Q: What does r2SCAN meta-GGA give for Sc2C (P-3m1) (at 16 GPa) (remark: doubtful: two programs disagree under PBEsol)?
A: The optical constant k at λ = 589 nm is 1.817.

Q: What does HSE06 hybrid DFT give for BaYNaTe3 (Cmcm) (on the lattice of BaYAgTe3)?
A: The calculated min. direct gap is 1.659 eV.

Task: estimate the r2SCAN meta-GGA result for TaMoSi$_3$C$_5$ (P3m1).
Answer: density 6.035 g/cm^3, avg. NN distance r$_{NN}$ 1.941 Å, lattice parameter a 3.146 Å, c-axis lattice parameter 13.52 Å and Mo-site bond length averaged over the 4 nearest neighbours 2.054 Å

Task: estimate the PET-OMat-S (machine-learned potential) result for defect chalcopyrite mercury gallium selenide (ε = +3% along [001], all other strain components zero).
Answer: strain energy 3.630 meV per atom and axial stress under uniaxial loading (tensile positive) 1.407 GPa

Q: What does MACE-MPA-0 (machine-learned potential) give for CrRh2Sn (Fm-3m)?
A: The V/N is 16 Å³/atom.

Q: What does r2SCAN meta-GGA give for Ba$_2$CaMgCd$_2$Sb$_2$As$_2$ (Cm)?
A: The reciprocal of the direction-averaged inverse hole effective mass is 0.222 m₀.

Task: estimate the G0W0+BSE result for LiAlSiGeO6 (P2).
Answer: electron–hole binding energy of the lowest direct excitonic state 1.281 eV, E$_X$ (lowest bright state) 6.888 eV and BSE refractive index at 589 nm 1.543

Task: estimate the rVV10 result for C$_{15}$H$_{30}$InN$_3$O$_3$S$_3$ (P$\bar{1}$) (1.5 GPa) (remark: doubtful).
Answer: reciprocal of the direction-averaged inverse hole effective mass 5.193 m₀

Task: estimate the CHGNet 0.3.0 (machine-learned potential) result for HfTiSiGe (P2$_1$/m).
Answer: V/N 17 Å³/atom

Task: estimate the LDA+U result for C$_{14}$H$_{24}$N$_2$NiO$_{15}$P$_4$ (C2/c) (2 GPa).
Answer: largest on-site spin moment 1.716 μB

Q: What does DFT (PBEsol) give for Be$_2$HgZn$_2$Se$_5$ (R3m)?
A: The reciprocal of the direction-averaged inverse hole effective mass is 0.344 m₀.

Task: estimate the GW (G0W0@HSE06) result for Pb$_2$Al$_2$O$_5$ (Immm).
Answer: calculated min. direct gap 4.010 eV